Calculated properties

## Be1 Hf1 Se2 (space group P63mc, hexagonal)
HSE06 hybrid DFT results
calculated energy band gap: 0.74 eV

## Cu3 Na1 O2 (space group Ibam, orthorhombic)
HSE06 hybrid DFT results
calculated energy band gap: 2.31 eV

## PbTi2SnW2O12 (space group Pc)
HSE06 hybrid DFT results
calculated energy band gap: 2.66 eV

## Ir1 Sb1 Sc1 (space group F-43m, cubic)
r2SCAN meta-GGA results
calculated energy band gap: 0.00 eV

## Be1 Pt1 S1 (space group Pca21, orthorhombic)
HSE06 hybrid DFT results
calculated energy band gap: 0.35 eV

## Cs1 F3 Mg1 (space group Pm-3m, cubic)
HSE06 hybrid DFT results
calculated energy band gap: 9.01 eV

## Bi1 Ga1 Te1 (space group R-3m, rhombohedral)
r2SCAN+rVV10 results
calculated energy band gap: 0.00 eV

## Cs2 Si2 Te5 (space group P213, cubic)
HSE06 hybrid DFT results
calculated energy band gap: 2.20 eV

## orthorhombic perovskite NaMgH3
r2SCAN meta-GGA results
calculated energy band gap: 4.71 eV

## B2 Mo1 S4 (space group P-6m2, hexagonal)
HSE06 hybrid DFT results
calculated energy band gap: 1.98 eV

## Te1 Yb1 (space group P63/mmc, hexagonal)
HSE06 hybrid DFT results
calculated energy band gap: 1.35 eV
experiment: Te1 Yb1 (Fm-3m): band gap 2.0 eV

## Be2 O8 Si3 (space group C2, monoclinic)
HSE06 hybrid DFT results
calculated energy band gap: 7.53 eV